- CaNi4S4O4 (C2/m): rev-vdW-DF2 electronic density of states near the Fermi level (within about 0.4 eV) 0.478 states/eV per atom
- Hf2TaReS4Se4 (C2/m): vdW-DF electronic density of states near the Fermi level (within about 0.4 eV) 0.498 states/eV per atom
- SrScGa (P4/nmm): rev-vdW-DF2 electronic density of states near the Fermi level (within about 0.4 eV) 0.659 states/eV per atom
- YSi (P21/m): BEEF-vdW electronic density of states near the Fermi level (within about 0.4 eV) 0.541 states/eV per atom